DFT results

Task: estimate the LAK on r2SCAN geometries result for a Ga atom (with a share of the trapped electrons; neighbours O at 1.87, 1.89 and 1.94 Å; nearest metal Ga at 2.42 Å; 3.14 Å from the defect) at interstitial H (charge -1; as a hydroxyl; nearest metals Ga at 2.4 Å, Zn at 2.6 Å, In at 2.6 Å, Ga at 3.0 Å and Ga at 3.1 Å) in low-density amorphous structure of InGaZnO₄ at 4.75 grams per cubic centimetre (remark: such values missed their lab check; a learned potential made the glass; metals trap two of the electrons, and in HSE06 such forms are almost never as stable as charge +1; includes a lasting rearrangement of the glass; the sign means little, as η is near 1).
Answer: quadrupole coupling C_Q of ⁷¹Ga 19.9 MHz and field-gradient asymmetry η 0.96